formula, space group, case, theory, remark, result
YMnGe, Pnma, -, r2SCAN meta-GGA, without LO-TO splitting, highest zone-center phonon frequency 227 cm⁻¹
FeSbO2F2, C2/c, -, r2SCAN+U, -, vibrational free energy (50 K) 57 meV/atom; vibrational free energy (100 K) 55 meV/atom; vibrational free energy (200 K) 45 meV/atom; vibrational free energy (298 K) 26 meV/atom; vibrational free energy (600 K) -70 meV/atom; vibrational free energy (1000 K) -253 meV/atom
Cu2HgSiTe2Se2, Fmm2, -, r2SCAN+rVV10, -, states at Fermi level with spin-orbit coupling 0.006 per eV per atom
Ba3Sc2O5Se, P4/mmm, electrons, r2SCAN + SOC, -, Seebeck coefficient at 600 K (doping 1e+18 per cm³) -545 μV/K; Seebeck coefficient at 600 K (doping 1e+19 per cm³) -349 μV/K; Seebeck coefficient at 600 K (doping 1e+20 per cm³) -174 μV/K; Seebeck coefficient at 600 K (doping 1e+21 per cm³) -54 μV/K